Simulation summary

1. InAlP2 (P-4m2) with Si on 12.5% of the Al sites (1.4×10²¹ cm⁻³), ordered alloy, periodic array of neutral dopants, at the undoped r2SCAN lattice, no spin-orbit coupling: r²SCAN (remark: not checked against measurements; the sampled k-points may miss some valleys) Fermi level above the conduction band edge (undoped host with as many electrons in jellium) 0.383 eV
2. Bi-doped ZnO (P63mc, 2.78% of Zn sites substituted, 1.2×10²¹ cm⁻³), periodically repeated neutral dopants, lattice constants fixed at the undoped r2SCAN values, no SOC: r²SCAN (remark: not checked against measurements) Fermi level above the conduction band edge (undoped host with as many electrons in jellium) 1.222 eV
3. ZnTe (F-43m) with Cl on 3.12% of the Te sites (5.6×10²⁰ cm⁻³), periodic array of neutral dopants, at the undoped r2SCAN+rVV10 lattice, no spin-orbit coupling: TASK on r2SCAN geometries (remark: not checked against measurements) Fermi level above the conduction band edge (undoped host with as many electrons in jellium) 0.476 eV
4. SrTiO<sub>3</sub> in the cubic Pm-3m structure with 1.23% of the O atoms replaced by F (6.2×10²⁰ cm⁻³), periodically repeated neutral dopants, lattice constants fixed at the undoped r2SCAN values, no SOC: r²SCAN (remark: not checked against measurements; forms that distort the whole host were lower) Fermi level above the conduction band edge (undoped host with as many electrons in rigid bands) 0.112 eV, density of states at the Fermi level (undoped host with as many electrons in rigid bands) 9.3e+21 per eV per cm³
5. MgZnO<sub>2</sub> (Pmc2₁) with 3.12% Al on the Zn site, 6.6×10²⁰ Al atoms/cm³, periodically doped ordered alloy, neutral impurities, r2SCAN cell parameters from before doping, excluding SOC: r²SCAN (remark: not checked against measurements) Fermi level above the conduction band edge 0.750 eV
6. α-Ga<sub>2</sub>O<sub>3</sub> (R-3c) with Zr at 6.25% of the Ga positions and a dopant density of 2.6 × 10²¹ /cm³, periodically repeated neutral dopants, lattice constants fixed at the undoped r2SCAN values, no SOC: r²SCAN (remark: not checked against measurements) Fermi level above the conduction band edge (undoped host with as many electrons in rigid bands) 1.804 eV, density of states at the Fermi level (undoped host with as many electrons in rigid bands) 3e+21 per eV per cm³
7. Zn<sub>2</sub>SnO<sub>4</sub> (P<sub>4122</sub>) with a 3.12% Mo fraction on the Zn sublattice (7.7×10²⁰ cm⁻³), dopants: neutral and periodic, site neighbors: 6 O, lattice: undoped r2SCAN, SOC: off: r²SCAN (remark: not checked against measurements) Fermi level above the conduction band edge 0.948 eV
8. BP (F-43m) with 3.12% of the B atoms replaced by C (1.3×10²¹ cm⁻³), periodically repeated neutral dopants, lattice constants fixed at the undoped r2SCAN values, no SOC: TASK on r2SCAN geometries (remark: not checked against measurements; the Fermi level is uncertain) Fermi level above the conduction band edge 0.228 eV
9. AlP (F-43m) with 6.25% of the Al atoms replaced by Si (1.5×10²¹ cm⁻³), periodically repeated neutral dopants, lattice constants fixed at the undoped r2SCAN values, no SOC: TASK on r2SCAN geometries (remark: not checked against measurements) Fermi level above the conduction band edge (undoped host with as many electrons in jellium) 0.567 eV
10. V-doped ZnO (P63mc, 6.25% of Zn sites substituted, 2.6×10²¹ cm⁻³), periodically repeated neutral dopants, lattice constants fixed at the undoped r2SCAN values, no SOC: LAK on r2SCAN geometries (remark: not checked against measurements) Fermi level above the conduction band edge (undoped host with as many electrons in rigid bands) 1.737 eV, density of states at the Fermi level (undoped host with as many electrons in rigid bands) 3.3e+21 per eV per cm³
11. wurtzite-phase CdSe (P6_3mc) with an Cl concentration of 2.4×10²⁰ cm⁻³ (1.39% of the Se sites), ordered doping with neutral centers, lattice parameters constrained to undoped r2SCAN+rVV10 values, excluding spin-orbit coupling: TASK on r2SCAN geometries (remark: not checked against measurements) Fermi level above the conduction band edge (undoped host with as many electrons in jellium) 0.687 eV
12. InGaZnO<sub>4</sub> (R3m) with [Ge_Zn] = 4.9×10²⁰ cm⁻³ (4% of all Zn sites), crystal with separate Ga and Zn layers, neutral dopants in a periodic supercell, undoped r2SCAN lattice parameters, without SOC: TASK on r2SCAN geometries (remark: not checked against measurements) Fermi level above the conduction band edge (undoped host with as many electrons in jellium) 1.061 eV
13. P-4m2 phase of GaAlAs<sub>2</sub> with silicon substituted for 6.25% of its gallium atoms (6.8×10²⁰ dopants per cm³), periodically doped ordered alloy, neutral impurities, r2SCAN cell parameters from before doping, excluding SOC: LAK on r2SCAN geometries (remark: not checked against measurements; the sampled k-points may miss some valleys) Fermi level above the conduction band edge (undoped host with as many electrons in jellium) 0.388 eV